{"compound": "L12 TaCo3", "system": "Sc_{Ta}, on 1 of 8 sublattice sites", "method": "r2SCAN", "substitution energy [eV]": 0.77}
{"compound": "KMo2AgC2", "space_group": "P-6m2", "system": "Cu_{Ag}, on 1 of 4 sublattice sites", "method": "PBE", "substitution energy [eV]": 0.19}
{"compound": "BaSnS2", "space_group": "P21/c", "system": "La substituting for Ba, 1 in 8", "method": "PBE+D3(BJ)", "remark": "doubtful: it includes the strain energy of another functional's geometry", "substitution energy [eV]": 0.56}
{"compound": "Mg2GeSiO6", "space_group": "R3", "system": "In substituting for Si, 1 in 4", "method": "PBE", "substitution energy [eV]": 6.17}